First-principles data

Ba2MoO5 (Pnma) | r²SCAN | Wulff-shape surface energy Σγ_hkl A_hkl/ΣA_hkl: 0.54 J/m2 | percentage area of the main crystallographic form in the equilibrium habit: 48 % | flatness of the Wulff polyhedron: 1.03 | elongation ratio of the Wulff shape: 1.68 | Wulff shape sphericity Ψ: 0.87 | energy of formation of a 5 nm nanocrystal: -2.747 eV per atom
Hf2GaN3 (R-3m) | r²SCAN | Wulff-shape surface energy Σγ_hkl A_hkl/ΣA_hkl: 0.62 J/m2 | percentage area of the main crystallographic form in the equilibrium habit: 64 % | flatness of the Wulff polyhedron: 4.3 | elongation ratio of the Wulff shape: 1 | energy of formation of a 5 nm nanocrystal: -1.256 eV per atom
NdPS (Pnma) | r²SCAN | Wulff-shape surface energy Σγ_hkl A_hkl/ΣA_hkl: 0.69 J/m2 | percentage area of the main crystallographic form in the equilibrium habit: 36 % | flatness of the Wulff polyhedron: 1.18 | elongation ratio of the Wulff shape: 1.51 | energy of formation of a 5 nm nanocrystal: -1.674 eV per atom
Zn2SiO4 (Fddd) | r²SCAN | Wulff-shape surface energy Σγ_hkl A_hkl/ΣA_hkl: 0.82 J/m2 | percentage area of the main crystallographic form in the equilibrium habit: 48 % | flatness of the Wulff polyhedron: 1.22 | elongation ratio of the Wulff shape: 1.03 | energy of formation of a 5 nm nanocrystal: -2.108 eV per atom